DFT results

We ran PBE0-D3(BJ) on the gas-phase reaction PH2(SMe) → PH + MeSH (remark: not checked against measurements) and found that its reaction enthalpy at 298 K is 232.6 kJ/mol and its ΔS(298 K, 1 bar) for the reaction is 150 J/(mol K). When the gas-phase reaction SiPh(OMe)3 + H2O → Si(OH)(OMe)3 + C6H6 is calculated with CCSD(T)//PBE0-D3(BJ) (remark: not checked against measurements), the reaction enthalpy at 298 K is -103.8 kJ/mol. When the gas-phase abstraction SiH2(CH3)2 + OH → SiH2(CH2)(CH3) + H2O is calculated with ωB97M-V//ωB97X-D3(BJ), the enthalpy of reaction at 298 K is -65.2 kJ/mol, the ΔG_r at 1 bar and 100 °C is -74.8 kJ/mol, the ΔG_r at 1 bar and 200 °C is -77.2 kJ/mol, the ΔG_r at 1 bar and 300 °C is -79.6 kJ/mol and the ΔG_r at 1 bar and 400 °C is -81.9 kJ/mol. When the gas-phase reaction Al(Me-amd)(C2H5)2 → Al(Me-amd)(C2H5) + C2H5 (Me-amd: N,N'-dimethylacetamidinate) is calculated with PBE0-D3(BJ) (remark: not checked against measurements), the reaction enthalpy at 298 K is 316.5 kJ/mol and the reaction entropy change, ΔS_r, at 298 K and 1 bar is 195 J/(mol K).